Calculated properties

According to r2SCAN, the N interstitial adjacent to a C self-interstitial in 4H-SiC (4H polytype, charge -1, on the C site with 4 Si at 1.89 Å, atom: C with 2 C at 1.52 to 1.56 Å and 2 Si at 1.72 to 1.97 Å, part of the defect) has a Bader charge of C (ground state) of -1.29 e. According to r2SCAN on r2SCAN+rVV10 geometries, a C atom (in C6H15O3Si; bonded to 3 H and C; one of 3 alike) of the adsorbed product of the step O-H* + Si(OEt)4 → O-Si(OEt)3* + EtOH on hydroxyl-covered monoclinic HfO₂(1̄11) with OH densities of 2.3 nm⁻² (terminal) and 2.3 nm⁻² (bridging) (adsorbed at a surface density of 0.76 × 10¹⁴ per cm²) (remark: the product may have lower forms) has a Bader charge of C (ground state) of 0.05 e, a Bader charge of C (with the core hole, counting its charge) of -1.07 e, an adsorbate's gain of Bader electrons with the core hole (which overstates the charge transfer) of 0.10 and a range of the initial-state C 1s shifts over the like atoms (highest less lowest) of 0.07 eV. According to r2SCAN on r2SCAN+rVV10 geometries, a C atom (in C9H9O3Ru; bonded to O and Ru) of the adsorbed product of the step Ru(dmbd)(CO)3 → C9H9O3Ru* + H* (Ru(dmbd)(CO)3 dissociates at a C-H bond of one of the diene's methyls; dmbd = 2,3-dimethylbutadiene) on (2×2)-O/Ru(0001) (0.25 ML, hcp hollow) (adsorbed at a surface density of 0.99 × 10¹⁴ per cm²) (remark: the product may have lower forms) has a Bader charge of C (ground state) of 1.07 e, a Bader charge of C (with the core hole, counting its charge) of 0.41 e and an adsorbate's gain of Bader electrons with the core hole (which overstates the charge transfer) of 0.95. According to r2SCAN on r2SCAN+rVV10 geometries, a C atom (in C7H7O; bonded to 2 H, O and C) of reacted benzaldehyde (turned into C7H7O (with H from the slab, on Si)) on H-covered Si(100)-p(2×1) with all dimers doubly occupied (one H per dimer Si) (adsorbed at a surface density of 0.85 × 10¹⁴ per cm²) (remark: other products may be lower) has a Bader charge of C (ground state) of 0.55 e, a Bader charge of C (with the core hole, counting its charge) of -0.56 e and an adsorbate's gain of Bader electrons with the core hole (which overstates the charge transfer) of 0.16. At the r2SCAN on r2SCAN+rVV10 geometries level, a C atom (in a molecule with no bond to the surface; bonded to 3 H and C) of intact adsorbed HexSH on amorphous SiO₂ with a surface OH density of 4.1 nm⁻² (adsorbed at a surface density of 0.69 × 10¹⁴ per cm²) (remark: one small patch, and a learned potential made the glass; the surface is metastable, as it has a lower form) shows a Bader charge of C (ground state) of -0.01 e, a Bader charge of C (with the core hole, counting its charge) of -1.12 e and an adsorbate's gain of Bader electrons with the core hole (which overstates the charge transfer) of 0.04. According to r2SCAN on r2SCAN+rVV10 geometries, a C atom (in C6H19N2Si, which has no bond to the surface; bonded to 3 H and Si; C-Si 1.86 Å) of reacted SiMe2(NMe2)2 (turned into C6H19N2Si (with H from the slab, with no bond to the surface)) on hydroxylated anatase TiO2(001), with 4.7 terminal OH per nm² (coverage 0.78 per nm²) (remark: the real surface's full reconstruction is left out; other products may be lower) has a Bader charge of C (ground state) of -0.68 e, a Bader charge of C (with the core hole, counting its charge) of -1.38 e and an adsorbate's gain of Bader electrons with the core hole (which overstates the charge transfer) of 0.06. According to r2SCAN on r2SCAN+rVV10 geometries, a C atom (in C2H6N; bonded to 3 H and N; one of 2 alike) of the adsorbed product of the step HfCp(NMe2)3 → Hf(C5H5)(NMe2)2* + NMe2* on clean TiN(100) slab (adsorbed at a surface density of 0.86 × 10¹⁴ per cm²) (remark: the program warned about the relaxation's electronic state; the product may have lower forms; the hole is probably overscreened in this small cell) has a Bader charge of C (with the core hole, counting its charge) of -0.74 e and an adsorbate's gain of Bader electrons with the core hole (which overstates the charge transfer) of 0.60. At the r2SCAN level, interstitial C at the coherent twin boundary on (112) in Mo in Im-3m shows a Bader charge of C (on the lowest site in the fault) of -1.56 e, a distance from C to its nearest atom (on the lowest site in the fault) of 2.04 Å, a Bader charge of C (far from the fault) of -1.56 e, a distance from C to its nearest atom (far from the fault) of 1.955 Å and a relaxation volume (far from the fault) of 8.4 Å³. According to r2SCAN on r2SCAN+rVV10 geometries, a C atom (in C2H3O2; bonded to 3 H and C) of reacted acetic acid (split into C2H3O2 (on Mg) and H (on O)) on clean MgO(100) slab (adsorbed at a surface density of 0.71 × 10¹⁴ per cm²) (remark: other products may be lower) has a Bader charge of C (ground state) of -0.05 e, a Bader charge of C (with the core hole, counting its charge) of -1.10 e and an adsorbate's gain of Bader electrons with the core hole (which overstates the charge transfer) of 0.08. At the r2SCAN level, the interstitial-interstitial C–N complex in CuAl₂ in I4/mcm (96-site supercell of the θ phase, d(C–N) = 3.47 Å, 1 host atom adjacent to both, CN(C–Al) = 5, CN(N–Al) = 4) (remark: leaves out electrons at density maxima between the atoms) shows a Bader charge of C of -2.90 e and a Bader charge of N of -2.41 e. According to r2SCAN, an added C atom (bonded to 1 N at 1.37 Å and 5 Ti at 2.08 to 2.24 Å; in the electrode's outer plane) at C on O's site (in the electrode's outer plane) in a stack of amorphous HfO₂ capacitor with TiN(001) electrodes and 5.2 excess O atoms per nm² (remark: one small model of the interface; the stack has a lower, rebuilt form; includes a wider rearrangement of the stack; atoms move off their sites) has a Bader charge of C (ground state) of -0.82 e. At the r2SCAN on r2SCAN+rVV10 geometries level, a C atom (bonded to 3 H and N; one of 2 alike) of gaseous (ethyldimethylamine)trihydridoaluminium (AlH3(NEtMe2)) (isolated gas-phase molecule) shows a Bader charge of C (ground state) of 0.32 e and a Bader charge of C (with the core hole, counting its charge) of -0.81 e.